Computed values

* m-HfO$_{2}$ (-111) slab in vacuum (P21/c, 5 cation layers), 3 NH$_{3}$ adsorbed on each surface per 44 Å² cell: one-shot HSE06 on r²SCAN+rVV10 orbitals and geometries (remark: not checked against measurements) surface energy (mean of both faces, relative to the crystal and free NH3 at 0 K) 0.3 J/m², energy relative to the bulk monoclinic (P21/c) phase and free NH3 at 0 K 79.1 meV per cation, energy change from the bare film (per NH3 taken up, negative if favorable) -0.760 eV
* a free-standing (111) film of 5 cation layers cut from monoclinic (P21/c) ZrO2, with 1 × (3 O replaced by 2 N) on each face per 49 Å² cell: PBEsol on r²SCAN+rVV10 geometries (remark: not checked against measurements) surface energy (mean of both faces, relative to the crystal and free NH3 and H2O at 0 K) 2.8 J/m², energy relative to the bulk monoclinic (P21/c) phase and free NH3 and H2O at 0 K 857.2 meV per cation, energy change from the bare film (per 3 O replaced by 2 N, taking up NH3 and giving off H2O, negative if favorable) 4.616 eV, magnitude of the difference between its faces' vacuum levels 0.00 eV
* (10-10)-cut slab of B4 (wurtzite, P63mc) GaN with 6 cationic layers and vacuum on both sides, 2×1 slab, coverage of 5 H$_{2}$O per 33 Å² on each face: one-shot HSE06 on r²SCAN+rVV10 orbitals and geometries (remark: the same calculation in r2SCAN+rVV10 missed its lab check) surface energy (mean of both faces, relative to the crystal and free H2O at 0 K) -1.3 J/m², energy change from the bare film (per H2O taken up, negative if favorable) -1.258 eV
* (11-20)-cut slab of B4 (wurtzite, P63mc) AlN with 10 cationic layers and vacuum on both sides, pristine surfaces, ε$_{biaxial}$ = +2%: one-shot HSE06 on r²SCAN+rVV10 orbitals and geometries (remark: not checked against measurements) surface energy (mean of both faces, relative to the equally strained crystal) 2.3 J/m², energy relative to the bulk wurtzite (P63mc) phase without strain 421.1 meV per cation, energy of the equally strained crystal that it was cut from relative to the bulk wurtzite (P63mc) phase without strain 21.3 meV per cation
* m-Hf$_{0.5}$Zr$_{0.5}$O$_{2}$ (001) slab in vacuum (P21/c, 2 cation layers), alternating Hf and Zr planes, 2 H$_{2}$O adsorbed per 27 Å² cell on each surface: LDA on r²SCAN+rVV10 geometries (remark: the same calculation in r2SCAN+rVV10 missed its lab check) surface energy (mean of both faces, relative to the crystal and free H2O at 0 K) -0.4 J/m², energy change from the bare film (per H2O taken up, negative if favorable) -2.034 eV
* vanadium disilicide(10-11) in No. 180, outer planes as cut: V/VSi/Si/Si2 at depths of 0.0/0.6/1.1/1.7 Å: rev-vdW-DF2 (remark: not checked against measurements) surface energy (at mid-range chemical potentials) 3.0 J/m², surface energy (Si-poor limit) 3.0 J/m², surface energy (Si-rich limit) 3.1 J/m²
* TiSi in Pnma, (210) surface, outer planes as cut: Ti2/Ti2/Si2/Si2 at depths of 0.0/0.5/0.6/2.3 Å, axes: 6.5 × 3.6 × 5.0 Å: optB88-vdW//rev-vdW-DF2 (remark: not checked against measurements) surface energy (at mid-range chemical potentials) 3.1 J/m²
* Mo3Si in Pm-3n, (210) surface, outer planes as cut: Mo/Mo4Si/Mo/Si at depths of 0.0/0.5/1.1/1.6 Å: RPBE//rev-vdW-DF2 (remark: not checked against measurements) surface energy (at mid-range chemical potentials) 2.7 J/m²
* unsupported slab model of β-Ga$_{2}$O$_{3}$(-201) built from 6 cation layers of the C2/m crystal, orientation referred to a 12.2 Å × 3.0 Å × 5.8 Å cell, 2×1 periodic cell, after adsorption of 4 HF per 45 Å² on each face: r²SCAN on r²SCAN+rVV10 geometries (remark: not checked against measurements) surface energy (mean of both faces, relative to the crystal and free HF at 0 K) -1.0 J/m², energy relative to the bulk β (C2/m) phase and free HF at 0 K -229.4 meV per cation, energy change from the bare film (per HF taken up, negative if favorable) -1.444 eV
* titanium(III) nitride(112) in No. 225, miscut from nitrogen-terminated (111), not reconstructed, second most favorable edge in PBEsol at the middle of the chemical potential range, most undercoordinated atom Ti with 3 neighbors, 1.3 N atoms per period short of the bulk-plus-terrace count: DFT (PBEsol) (remark: not checked against measurements) surface energy (chemical potentials midway between the pure elements' limits) 3.2 J/m²
* freestanding (110)-oriented rutile TiO$_{2}$ (P42/mnm) film 3 cation layers thick, without adsorbed species: one-shot HSE06 on r²SCAN+rVV10 orbitals and geometries (remark: not checked against measurements) surface energy (mean of both faces) 0.8 J/m²
* freestanding SnO$_{2}$ thin film with (100) surfaces and 8 cation layers derived from the orthorhombic α-PbO$_{2}$-type structure (Pbcn), Miller indices referred to a 4.7 × 5.7 × 5.2 Å cell, clean surface: PBEsol on r²SCAN+rVV10 geometries (remark: not checked against measurements) surface energy (mean of both faces) 1.7 J/m², energy relative to the bulk rutile (P42/mnm) phase 445.4 meV per cation, energy of the crystal that it was cut from relative to the bulk rutile (P42/mnm) phase 42.4 meV per cation, magnitude of the difference between its faces' vacuum levels 0.00 eV